At the r2SCAN+rVV10 level, SF4 adsorbed on Ru(0001), with a quarter layer of O in hcp hollows (2×2) (coverage 0.99 per nm², intact) (remark: at best metastable, as a reacted form is lower in r2SCAN+rVV10; a bond of the surface opens) shows a net Bader charge of the adsorbate of -0.64 e and a work function change upon adsorption of 0.60 eV. According to rev-vdW-DF2, atomic H adsorbed on Al-terminated RuAl(100) precovered with 7.4 Al per nm² (1.07 nm² cell) has a net Bader charge of the adsorbate of -0.85 e, an adsorption-induced work function change of -0.05 eV and a maximum harmonic vibrational wavenumber of the adsorbate of 1081 cm^-1. At the r2SCAN+rVV10 level, adsorbed H2S on a dried amorphous SiO2 surface having strained, exposed Si atoms and 1.4 free OH groups per nm² (intact molecule, surface coverage 0.69 nm^-2) (remark: one small patch, and a learned potential made the glass; the surface is metastable, as it has a lower form) shows a net Bader charge of the adsorbate of 0.09 e and a change in vacuum level on adsorption of -0.65 eV. According to r2SCAN+rVV10, Mo(C6H6)2 on unpassivated, bare W(110) (intact molecule, surface coverage 0.88 nm^-2) (remark: partly dissociated, with a bond stretched by over 18%) has a net Bader charge of the adsorbate of -1.60 e and a work function change upon adsorption of -1.68 eV. According to r2SCAN+rVV10, aniline adsorbed on bare amorphous InGaZnO4 (intact molecule, surface coverage 0.86 nm^-2) (remark: one small patch, and a learned potential made the glass) has a net Bader charge of the adsorbate of 0.15 e and a change in vacuum level on adsorption of -1.02 eV. At the r2SCAN+rVV10 level, BiPh3 adsorbed on bare Cu(111) (intact molecule, surface coverage 0.67 nm^-2) (remark: at best metastable, as a reacted form is lower in r2SCAN+rVV10) shows a net Bader charge of the adsorbate of 0.19 e and a work function change upon adsorption of -0.96 eV. According to rev-vdW-DF2, CH3NHC/δ-Ni2Si(100) (Ni-terminated, axes b < a < c) has a net Bader charge of the adsorbate of -0.82 e, a Δφ on adsorption at 1.05 nm² per adsorbate of -0.91 eV and a maximum harmonic vibrational wavenumber of the adsorbate of 3360 cm^-1. At the rev-vdW-DF2 level, H adatom on the Mo(110) surface with an initial C areal density of 9.1 nm⁻² (surface cell area 1.75 nm²) (remark: the surface itself rearranges; the layer rearranges into a lower form than its reference; may include a further rebuilding of the surface) shows a net Bader charge of the adsorbate of -0.50 e, an adsorption-induced work function change of 0.07 eV and a maximum harmonic vibrational wavenumber of the adsorbate of 1300 cm^-1. At the rev-vdW-DF2 level, Si(ads) on CoAl(110), Al/Co-terminated shows a net Bader charge of the adsorbate of 0.02 e, a Δφ on adsorption at 0.91 nm² per adsorbate of -0.05 eV and a maximum harmonic vibrational wavenumber of the adsorbate of 312 cm^-1. At the r2SCAN+rVV10 level, atomic chlorine on the bare In0.5Ga0.5As(110) surface (0.69 adsorbates per nm²) (remark: the alloy is an ordered stand-in) shows a net Bader charge of the adsorbate of -0.64 e, a change in vacuum level on adsorption of 0.38 eV and an absolute Hirshfeld spin moment of the adsorbate of 0.00 Bohr magnetons. At the r2SCAN+rVV10 level, MeOH adsorbed on bare TiN(111), ending in Ti (intact molecule, surface coverage 1.08 nm^-2) (remark: the slab's magnetism is unchecked; the slab's magnetism is probably much exaggerated; at best metastable, as a reacted form is lower in r2SCAN+rVV10) shows a net Bader charge of the adsorbate of -0.17 e, a work function change upon adsorption of -0.86 eV and an absolute Hirshfeld spin moment of the adsorbate of 0.08 Bohr magnetons. According to rev-vdW-DF2, CH3NH adsorbed on Ni(111) has a net Bader charge of the adsorbate of -0.29 e, a Δφ on adsorption at 0.85 nm² per adsorbate of -0.71 eV and a maximum harmonic vibrational wavenumber of the adsorbate of 3295 cm^-1. According to r2SCAN+rVV10, H2O adsorbed on fluorinated bixbyite Y2O3(111) with 3.1 bridging F per nm² (intact molecule, surface coverage 0.52 nm^-2) has a net Bader charge of the adsorbate of 0.00 e and a change in vacuum level on adsorption of -0.08 eV. According to rev-vdW-DF2, CH3C(C)N adsorbed on Al/Ni-terminated NiAl(110) has a net Bader charge of the adsorbate of -2.14 e, a Δφ on adsorption at 0.94 nm² per adsorbate of -0.47 eV and a maximum harmonic vibrational wavenumber of the adsorbate of 3032 cm^-1. At the r2SCAN+rVV10 level, CF4 on the bare Ta-terminated θ-TaN(0001) surface (intact molecule, surface coverage 1.12 nm^-2) (remark: the surface is metastable, as it has a lower form) shows a net Bader charge of the adsorbate of -0.06 e and a work function change upon adsorption of -0.16 eV. According to rev-vdW-DF2, Ni(CH2CHCH2) adsorbed on the (111) facet of NiSi2 with Si as the terminating layer has a net Bader charge of the adsorbate of -0.72 e, a Δφ on adsorption at 1.15 nm² per adsorbate of -0.44 eV and a maximum harmonic vibrational wavenumber of the adsorbate of 3126 cm^-1. According to r2SCAN+rVV10, CF2 adsorbed on a free monolayer of WSe2 (coverage 0.66 per nm², intact) has a net Bader charge of the adsorbate of -0.04 e and a change in vacuum level on adsorption of -0.04 eV. According to rev-vdW-DF2, Rh(CH3C(O)CHC(CH2)O) adsorbed on Si-terminated MnP-type RhSi(011) (axes b < a < c) has a net Bader charge of the adsorbate of -1.73 e, a Δφ on adsorption at 1.58 nm² per adsorbate of -0.36 eV and a maximum harmonic vibrational wavenumber of the adsorbate of 3090 cm^-1. According to rev-vdW-DF2, cyclo-C(CH2CH3)(O)CHCHCHCH adsorbed on Co(0001) has a net Bader charge of the adsorbate of -1.11 e, a Δφ on adsorption at 0.85 nm² per adsorbate of -1.19 eV and a maximum harmonic vibrational wavenumber of the adsorbate of 3077 cm^-1. According to rev-vdW-DF2, N2H4 adsorbed on Rh(111) precovered with 1.3 acac per nm² (1.57 nm² cell, acac: acetylacetonate) has a net Bader charge of the adsorbate of 0.32 e, an adsorption-induced work function change of -0.64 eV and a maximum harmonic vibrational wavenumber of the adsorbate of 3396 cm^-1. At the r2SCAN+rVV10 level, EtSH adsorbed on Ge(100)-(2×1), with one OH and one H on each dimer, and every OH on the same side of the row (coverage 0.78 per nm², intact) shows a net Bader charge of the adsorbate of 0.04 e and a change in vacuum level on adsorption of 0.01 eV. At the r2SCAN+rVV10 level, AlMe2Cl adsorbed on bare monoclinic HfO2(001) (coverage 0.95 per nm², intact) (remark: the surface is metastable, as it has a lower form; a bond of the surface opens) shows a net Bader charge of the adsorbate of 0.14 e and a change in vacuum level on adsorption of 0.29 eV. At the r2SCAN+rVV10 level, 2,2,6,6-tetramethyl-3,5-heptanedione (enol) adsorbed on bare β-Mo2N(001) (intact molecule, surface coverage 0.69 nm^-2) (remark: the surface is metastable, as it has a lower form) shows a net Bader charge of the adsorbate of -1.28 e and a work function change upon adsorption of -0.42 eV. According to r2SCAN+rVV10, H2O adsorbed on Ir(111), with a quarter layer of O in fcc hollows (2×2) (coverage 0.98 per nm², intact) has a net Bader charge of the adsorbate of 0.12 e and a work function change upon adsorption of -0.61 eV. At the rev-vdW-DF2 level, Ti(CH3CH(CH3)O)4 adsorbed on Si-terminated C54-TiSi2(111) precovered with 8.8 Si per nm² (1.82 nm² cell) (remark: the search may have missed a lower arrangement of the layer) shows a net Bader charge of the adsorbate of -0.16 e, an adsorption-induced work function change of -1.30 eV and a maximum harmonic vibrational wavenumber of the adsorbate of 3027 cm^-1. According to rev-vdW-DF2, SiCH3 adsorbed on Si-terminated ZrSi2(021) (axes c < a < b) has a net Bader charge of the adsorbate of -0.10 e, a Δφ on adsorption at 0.92 nm² per adsorbate of -0.51 eV and a maximum harmonic vibrational wavenumber of the adsorbate of 3025 cm^-1. At the r2SCAN+rVV10 level, adsorbed BCl3 on a bare α-Al2O3 (0001) surface (intact molecule, surface coverage 0.73 nm^-2) (remark: at best metastable, as a reacted form is lower in r2SCAN+rVV10; a bond of the surface opens) shows a net Bader charge of the adsorbate of -0.05 e and a change in vacuum level on adsorption of 0.08 eV. According to rev-vdW-DF2, Mo((CH3)3CN)2(CH3NCH2)(N(CH3)2) adsorbed on Si-terminated Mo3Si(110) has a net Bader charge of the adsorbate of -1.57 e, a Δφ on adsorption at 2.03 nm² per adsorbate of -0.67 eV and a maximum harmonic vibrational wavenumber of the adsorbate of 3087 cm^-1. At the rev-vdW-DF2 level, CH2NH2 adsorbed on Hf/N-terminated HfN(100) (remark: the program warned about an electronic state) shows a net Bader charge of the adsorbate of -0.62 e, a Δφ on adsorption at 1.03 nm² per adsorbate of -0.12 eV and a maximum harmonic vibrational wavenumber of the adsorbate of 3372 cm^-1. According to rev-vdW-DF2, SiH3SiH2SiH2 adsorbed on Si-terminated hexagonal MoSi2(10-11) (remark: a bond is so stretched that an adsorbate may be little more than its pieces; some starts fell apart, so it may be short-lived) has a net Bader charge of the adsorbate of -0.58 e, a Δφ on adsorption at 1.07 nm² per adsorbate of -0.31 eV and a maximum harmonic vibrational wavenumber of the adsorbate of 2161 cm^-1. According to r2SCAN+rVV10, CH3 on the hydroxylated (001) facet of anatase-phase TiO2 carrying 4.7 terminal OH groups per nm² (intact molecule, surface coverage 0.78 nm^-2) (remark: a self-trapped state could be lower; the gap nearly closes, so it's sensitive to the cell and method; the real surface's reconstruction is left out) has a net Bader charge of the adsorbate of 0.62 e, a change in vacuum level on adsorption of -0.81 eV and an absolute Hirshfeld spin moment of the adsorbate of 0.00 Bohr magnetons. At the r2SCAN+rVV10 level, H2 adsorbed on hydroxylated rutile SnO2(110), with 4.7 terminal OH and 4.7 bridging OH per nm² (coverage 0.78 per nm², intact) shows a net Bader charge of the adsorbate of 0.00 e and a change in vacuum level on adsorption of 0.00 eV.